Computed values

Formula & Symmetry & Case & Method & Remark & E_f [eV atom⁻¹] & experiment \\
\hline
AgTaS2 & P63mc, No. 186 & - & vdW-DF-cx & - & -0.97 & - \\
Al4Cu2NiCo & P4/mmm, No. 123 & SL with (m, n) = (1, 1) & DFT-PBE & - & -0.43 & - \\
K4Ag2AsP & Amm2 & 1 + 1 superlattice & DFT (r2SCAN) & - & -0.47 & - \\
ZnCuO2 & P3m1, No. 156 & - & MS2 & doubtful: it includes the strain energy of another functional's geometry & -0.78 & - \\
BiSbSe2Te & - & freestanding sheet & PBEsol+D3 & doubtful: it includes the strain energy of another functional's geometry & -0.15 & - \\
InAlGa2Sb4 & Pmm2, No. 25 & SL with (m, n) = (3, 3) & DFT-PBE & - & -0.14 & - \\
indium monoselenide & - & freestanding sheet & PBE+D3(BJ) & - & -0.41 & - \\
Sn2Ge2S3Se4Te & P3m1, No. 156 & SL with (m, n) = (2, 2) & r²SCAN+D3(BJ) & - & -0.26 & - \\
CuPt-ordered GaInSb2 & - & - & DFT-PBE & - & -0.12 & - \\
Pd4LaSrGe4 & P4/mmm, No. 123 & SL with (m, n) = (1, 1) & PET-OMat-S (machine-learned potential) & - & -0.78 & - \\
NbYBe2SiGe & P-3m1, No. 164 & SL with (m, n) = (2, 2) & DFT-PBE & - & -0.52 & - \\
Sn2Cu2CeLa & P-6m2, No. 187 & SL with (m, n) = (2, 2) & SevenNet-0 (machine-learned potential) & - & -0.55 & - \\
TiVMo2N4 & P-6m2 & 1 + 1 superlattice & revTPSS & doubtful: it includes the strain energy of another functional's geometry & -0.96 & - \\
Sn2S2SeTe & Pm, No. 6 & - & DFT-PBE & doubtful: it includes the strain energy of another functional's geometry & -0.22 & - \\
rhombohedral LAO & - & - & SevenNet-0 (machine-learned potential) & - & -3.34 & formation enthalpy = -1801.6 kJ/mol (perovskite, 298 K) \\
molybdenum diselenide & - & freestanding sheet & DFT (r2SCAN) & doubtful: it includes the strain energy of another functional's geometry & -0.74 & - \\